Computed values

[r2SCAN+rVV10] Mg2NiP2 in #143: formation energy per atom = -0.64 eV/atom
[r2SCAN] SrTaCu2As3 in C2: formation energy per atom = -0.57 eV/atom
[r2SCAN] K3Mn4Ta3O17 in P3m1: formation energy per atom = -2.49 eV/atom
[r2SCAN] Zr2Zn2Sn in #83: formation energy per atom = -0.35 eV/atom